Task: estimate the DFT-r2SCAN result for SrSc5Ru4 (P4/nmm).
Answer: shear modulus G 25 GPa and Young's modulus 64 GPa

Task: estimate the DFT-r2SCAN result for SrMn2N4 (strontium manganese nitride) (I422).
Answer: shear modulus G 36 GPa and Young's modulus 92 GPa

Task: estimate the r2SCAN+rVV10 result for BaAg2SnS4 (barium silver tin sulfide) (I222).
Answer: shear modulus G 18 GPa and Young's modulus 46 GPa

Q: What does DFT-r2SCAN give for SrMnTeO6 (P312)?
A: The shear modulus G is 54 GPa and the Young's modulus is 138 GPa.

Q: What does DFT-PBEsol give for the Y-Ni-Cu compound Y2NiCu3 (P21/m)?
A: The shear modulus G is 21 GPa and the Young's modulus is 59 GPa.

Q: What does DFT-r2SCAN give for UZrC2 (Fd-3m)?
A: The shear modulus G is 118 GPa and the Young's modulus is 286 GPa.

Q: What does DFT-r2SCAN give for Ba2PdPt (P21/m)?
A: The shear modulus G is 16 GPa and the Young's modulus is 43 GPa.

Q: What does DFT-r2SCAN give for the Ba-Ca-Ir compound BaCaIr4 (P-3m1)?
A: The shear modulus G is 60 GPa and the Young's modulus is 159 GPa.

Task: estimate the DFT-r2SCAN result for Co9GeSi2 (Pmmn).
Answer: shear modulus G 93 GPa and Young's modulus 243 GPa

Task: estimate the DFT-r2SCAN result for Sc3Ni5B2 (scandium nickel boride) (P4/mbm).
Answer: shear modulus G 46 GPa and Young's modulus 125 GPa

Task: estimate the DFT-r2SCAN result for Ba4PbO6 (barium lead oxide) (R-3c).
Answer: shear modulus G 36 GPa and Young's modulus 94 GPa

Task: estimate the DFT-PBEsol result for V3Re4N5 (P-6m2).
Answer: shear modulus G 248 GPa and Young's modulus 616 GPa

Q: What does r2SCAN+U+rVV10 give for Mn2O2(SeO3) (P-1)?
A: The shear modulus G is 34 GPa and the Young's modulus is 84 GPa.

Task: estimate the DFT-r2SCAN result for TiAl2Si (I4/mmm).
Answer: shear modulus G 93 GPa and Young's modulus 223 GPa

Q: What does DFT-r2SCAN give for LaScZr2S6 (lanthanum scandium zirconium sulfide) (C2/m)?
A: The shear modulus G is 43 GPa and the Young's modulus is 106 GPa.

Task: estimate the DFT-r2SCAN result for Mg9Ge2S8 (R3m).
Answer: shear modulus G 22 GPa and Young's modulus 59 GPa

Q: What does DFT-PBEsol give for WMn2Be (Fm-3m)?
A: The shear modulus G is 107 GPa and the Young's modulus is 282 GPa.

Q: What does r2SCAN+rVV10 give for Ge2(SO3)(SeO3)3 (R-3)?
A: The shear modulus G is 48 GPa and the Young's modulus is 117 GPa.

Task: estimate the r2SCAN+rVV10 result for CaSb2Te4 (R-3m).
Answer: shear modulus G 20 GPa and Young's modulus 50 GPa

Q: What does DFT-r2SCAN give for Rb2Zn2HfS5 (Cmcm)?
A: The shear modulus G is 20 GPa and the Young's modulus is 50 GPa.

Q: What does DFT-PBEsol give for Ta2Os5GeB2 (P4/mbm)?
A: The shear modulus G is 168 GPa and the Young's modulus is 432 GPa.

Q: What does DFT-r2SCAN give for Li16Zn8Al16Se37S2 (P1)?
A: The shear modulus G is 20 GPa and the Young's modulus is 52 GPa.

Task: estimate the DFT-r2SCAN result for Ta2Mo2O11 (R-3m).
Answer: shear modulus G 25 GPa and Young's modulus 63 GPa

Task: estimate the DFT-r2SCAN result for Ta8CuAu3 (Pmmm).
Answer: shear modulus G 64 GPa and Young's modulus 174 GPa